First-principles data

With r²SCAN + transition-state theory, we obtain for interstitial H in amorphous In-Ga-Zn-O with an In:Ga:Zn atomic ratio of 3:1:1 (168-atom cell, configuration 3) (remark: a learned potential made the glass; not checked against measurements) a D_H/D_D at 100 °C of 1.8, a D_H/D_D at 200 °C of 1.6, a D_H/D_D at 300 °C of 1.4 and a D_H/D_D at 400 °C of 1.3.
With RPBE ΔSCF on r²SCAN+rVV10 geometries, we obtain for a C atom (bonded to O and Co, and to Ir of the surface) of intact adsorbed CoCp(CO)2 on bare Ir(111) (coverage 0.98 per nm²) (remark: its lab check passed, but had no case like this; partly dissociated, with a bond stretched by over 18%; at best metastable, as a reacted form is lower) an E_B(C 1s) (E_F = 0, calibrated to one experimental line) of 285.72 eV.
With hybrid DFT (HSE06), we obtain for missing O atom with S added, near the boundary of amorphous Al₂O₃ on amorphous InGaZnO₄ (0.6 angstroms inside the Al₂O₃ (amorphous) from interface 1) (remark: one site in one model; a lower structure may be missing; not checked against measurements) a binding energy of S relative to a free S atom (positive if bound), Fermi level at the CBM of amorphous InGaZnO₄ of 1.97 eV.
With optB88-vdW//r²SCAN+rVV10, we obtain for an inhibitor layer of hexafluoroacetylacetone (enol) (bound by Hhfac → C5HO2F6* + ½ H2) on bare W(110) slab (1.48 nm² supercell) (remark: r2SCAN+rVV10 missed its lab check on layers' densities and losses) an incremental reaction energy per molecule from 0 to 0.7 molecules per nm² of -3.68 eV, an incremental reaction energy per molecule from 0.7 to 1.3 molecules per nm² of -3.97 eV, an incremental reaction energy per molecule from 1.3 to 2 molecules per nm² of -3.84 eV and an incremental reaction energy per molecule from 2 to 2.7 molecules per nm² of -1.89 eV.
With r²SCAN ΔSCF on r²SCAN+rVV10 geometries, we obtain for a surface N atom (bonded to 2 H and Si, and to In of the adsorbate; 0.9 Å below the adsorbate-free surface's top heavy atom) beside intact adsorbed InMe3 on amorphous Si₃N₄ with areal densities of 4.3 × 10¹⁴ NH₂/cm² and 4.3 × 10¹⁴ NH/cm² (surface concentration Γ = 0.86 nm⁻²) (remark: its lab check passed, but had no case like this; one small patch, and a learned potential made the glass; the surface is metastable, as it has a lower form; at best metastable, as a reacted form is lower) a N 1s binding energy (referenced to the vacuum level of the adsorbate-free surface, calibrated to one measured line) of 402.85 eV, a XPS chemical shift of N 1s from the substrate component of 1.83 eV, a N 1s XPS shift due to initial-state effects, measured from the substrate's own peak of 1.31 eV and a relaxation contribution to the N 1s chemical shift with respect to the substrate peak of 0.52 eV.
With ωB97M-V//ωB97X-D3(BJ), we obtain for the gas-phase dissociation InH(NMe3)⁻ (in loosely held pieces) → InH⁻ + NMe3 (remark: not checked against measurements; the ion is at best metastable; a dipole-bound anion wouldn't show in this basis) a reaction energy for dissociation at 0 K of 0.13 eV.
Calculations on the gas-phase reaction Sr(Me-amd)2 → Sr(Me-amd) + Me-amd (Me-amd: N,N'-dimethylacetamidinato) with ωB97M-V//PBE0-D3(BJ) (remark: not checked against measurements) yield a bond dissociation enthalpy, ΔH_298 of 400.4 kJ mol⁻¹, a reaction free energy at 298 K and 1 bar of 343 kJ mol⁻¹, a reaction free energy at 500 K and 1 bar of 302 kJ mol⁻¹ and a reaction free energy at 700 K and 1 bar of 261 kJ mol⁻¹.
With r²SCAN-D4/SMD//B3LYP-D4 with no outer waters and a literature proton hydration energy, we obtain for H⁺ release by C₆H₁₄NO₄⁺ in water to form its conjugate base C₆H₁₃NO₄ (ligand, in any protonation state: bicinate) (remark: the same calculation in ωB97M-V/SMD missed its lab check; the method's mean absolute error on like measurements is 3.4 log units) an acid dissociation constant (pKa) at 25 °C of -0.1.
With optB88-vdW//r²SCAN+rVV10, we obtain for the reaction O-H* + Ru(EtCp)(dmpd) → O-Ru(EtCp)* + Hdmpd (Ru(EtCp)(dmpd) = (2,4-dimethylpentadienyl)(ethylcyclopentadienyl)ruthenium) at a full inhibitor layer of bis(dimethylamino)dimethylsilane (bound by SiMe2(NMe2)2 + H* → SiC4H12N* + C2H7N; 2.1 per nm²), less one molecule per cell, on amorphous SiO₂ surface with an OH density of 4.1 nm⁻² (1.45 nm² supercell) (remark: not checked against measurements; one patch of a glass that a learned potential made; the reference layer relaxed to a lower form; the slab has a lower form) a ΔE_r for forming the adsorbed products from the non-interacting reactants of -0.40 eV and an overall reaction energy, separated reactants to separated products of 0.88 eV.
Calculations on Al(C₂H₅)₂I on Al-terminated Al₃Ta(110) with detailed balance with unit sticking on optB88-vdW//rev-vdW-DF2 (remark: the same calculation in rev-vdW-DF2 missed its lab check on binding energies; some starts fell apart, so it may be short-lived) yield a log10(k_d/s⁻¹) for desorption at 200 °C of 0.2, a log10(k_d/s⁻¹) for desorption at 300 °C of 3.4 and a log10(k_d/s⁻¹) for desorption at 400 °C of 5.6.
Calculations on the 24 In atoms in a-InGaZnO₄ (cooling rate 270 K/ps) (sample 1, generated by quenching, no defect introduced) with LAK on r²SCAN geometries (remark: such values missed their lab check, which had only other elements; a learned potential made the glass) yield a ¹¹⁵In C_Q magnitude averaged over all sites of 195 MHz, a mean absolute ¹¹⁵In quadrupolar coupling constant C_Q over the 11 sites coordinated by 5 O atoms of 202 MHz and a mean absolute ¹¹⁵In quadrupolar coupling constant C_Q over the 12 sites coordinated by 6 O atoms of 188 MHz.
Calculations on the etch step *PtF5 + *F → PtF6(g) (the Pt is an adatom, and takes F from the terrace) on F-covered Pt(111) (8.4 F atoms per nm² on the terrace) (1.07 nm² surface cell) with r²SCAN+rVV10 (remark: not checked against measurements; the open-shell product is less sure) yield a product desorption energy from the most stable adsorption geometry found of 3.17 eV.
With PBEsol on HSE06 geometries, we obtain for Sc on the Hf site in monoclinic hafnium oxide (space group P2₁/c, no. 14) (charge 0, spin 1/2, about C1 symmetry, nucleus: O with 2 Hf at 2.02 to 2.10 Å and 1 Sc at 2.05 Å, 2.76 Å from the atom with the most spin) (remark: a lower, rearranged state exists) an isotropic ¹⁷O HFCC of -5.14 MHz, an A_dip(¹⁷O) (A∥ = A_iso + 2A_dip) of -9.82 MHz, an eQV_zz/h at the ¹⁷O nucleus of 0.95 MHz and a N↑ − N↓ in the atom's Voronoi cell of 0.064 electrons.
With DFT (PBEsol), we obtain for the band of the rock of SiH3 bonded to Si (mixed with the rock of SiH2 bonded to two Si; 2 modes per cell) at the reacting site before the step Si2H5* → SiH* + SiH4(g) (at two bonded surface atoms (Si-Si2H5 and Si-H)) on (110)-oriented silicon with hydrogen surface termination outside the reaction site (cell area 1.3 nm²) (remark: not checked against measurements) an infrared intensity per cell for polarization perpendicular to the surface of 14 km/mol.
With r²SCAN+rVV10, we obtain for the etch step (*Si)2GeCl2 + Cl(g) → (*Si)GeCl3 + *Si• (Cl• breaking the Ge-Si back bond, from the Ge side; once the site has reacted with 1 Cl2) on Si₀.₅Ge₀.₅(100) (2×1) reconstruction with one Cl on each atom of the dimers (one Ge at the site coordinated before the step to Cl at 2.14 and 2.24 Å and Si at 2.37 and 2.46 Å, 1.22 nm² simulation cell) (remark: this method missed its lab check on barriers; includes the strain of a crowded layer; its electronic state is in doubt; one random arrangement of the alloy; semilocal DFT tends to lower or remove radicals' barriers; the etchant has already bound at the start; the path was followed in a higher electronic state; the saddle covers only part of the step; the saddle may be that of another motion) a backward reaction barrier of 0.86 eV.
With CCSD(T)//ωB97X-D3(BJ), we obtain for the dissociation of an isolated CrO₂Cl(NH₂) molecule into CrOCl(NH₂) and O⁻ upon capture of a free electron (remark: not checked against measurements; some of this molecule's thresholds have a large triples correction) a thermochemical threshold at 0 K of 3.60 eV.
Calculations on solid Sn(C6H11S)4 (C6H11S has SMILES [S-]C1CCCCC1) (crystalline molecular solid, P42/n symmetry, primitive-cell Z = 2) with PBE0-D4//rev-vdW-DF2 (remark: the same calculation in rev-vdW-DF2 missed its lab check on differences between like compounds) yield a static sublimation energy without vibrational contributions of 155.0 kJ mol⁻¹, a ΔH_sub(298 K) of 153.4 kJ mol⁻¹ and a D4 dispersion contribution to the static sublimation energy of 181.2 kJ mol⁻¹.
With r²SCAN+rVV10, we obtain for an inhibitor layer of 3-hexyne (bound by hexyne → C6H9* + ½ H2) on bare Cu(111) slab (1.48 nm² periodic slab, molecular surface concentration 0.7 nm⁻²) a fraction of surface area covered by the molecules' vdW spheres of 0.24, a D_max of the openings in the layer of 8.2 Å and a ⟨z_top⟩ of the adsorbed molecules relative to the surface of 4.3 Å.
Calculations on the reaction Al* + ZrCl4(g) → [1 Zr in Al's place, with 1 Cl adsorbed]* + AlCl3(g) at a top Al atom (originally bonded to 3 O) on clean (0001) facet of α-Al₂O₃ (1.37 nm² surface cell) with RPBE//r²SCAN+rVV10 (remark: not checked against measurements) yield a ΔE_conv of -0.32 eV.
With DFT (r2SCAN), we obtain for vacancy-assisted Hf migration in nickel monoaluminide (space group Pm-3m, no. 221) (at an Al lattice site with a paired Al vacancy, rich limits bounded by the pure elements or by spontaneously forming vacancies, no competing compounds included) (remark: this method missed its lab check; an upper bound; diffusion in real samples may be far faster) a Q with thermal equilibrium vacancies (Ni-rich limit) of 2.74 eV and a Q with thermal equilibrium vacancies (Al-rich limit) of 3.80 eV.
With r²SCAN-D4//ωB97X-D3(BJ), we obtain for the gas-phase dissociation Co(O2CH)2 → Co(O2CH) + O2CH (remark: not checked against measurements) a D_0 of 4.60 eV.
With ωB97M-V/C-PCM//B3LYP-D4, we obtain for Si-N bond breaking by HF₂⁻ (aqueous, SiO_xN_y cluster model Si(NHSiH₃)(OSiH₃)(OH)-NHSiH₃) (associative attack at 1 molar etchant, with 3 more water molecules included explicitly) (remark: this method missed its lab check) a ΔG(separated reactants → reactant complex) at 25 °C of 20.5 kJ mol⁻¹, an activation free energy from the separated reactants to the first transition state (Si–F bond formation) at 25 °C of 49.2 kJ mol⁻¹, a free-energy difference at 25 °C (first intermediate, an adduct, minus separated reactants) of 29.4 kJ mol⁻¹, a free energy at 25 °C of the second activated complex (2 hydrogen transfers) relative to the sum of the individual reactant free energies of 50.3 kJ mol⁻¹, a ΔG(IM2) relative to isolated reactants (adduct, T = 25 °C) of 13.4 kJ mol⁻¹ and a relative Gibbs energy of intermediate 3 (adduct, 25 °C, separated reactants = 0) of 14.4 kJ mol⁻¹.
Calculations on wurtzite Al0.75Sc0.25N with O on 6.25% of the anion sites and compensating vacancies on 2.08% of the cation sites ((0001) film at +1% biaxial strain, one quasi-random Al35Sc12N45O3 cell) with DFT (r2SCAN) (remark: not checked against measurements) yield a longitudinal wave velocity along the c axis at constant electric displacement of 9.18 km/s.
Calculations on an N atom (bonded to 5 Ti at 2.06 to 2.14 Å; in the electrode's outer plane) in a stack of TiN(001)/a-ZrO₂/TiN(001) stack with DFT (r2SCAN) (remark: one small model of the interface; the stack has a lower, rebuilt form) yield a topological (Bader) charge of N in the ground state of -1.70 e.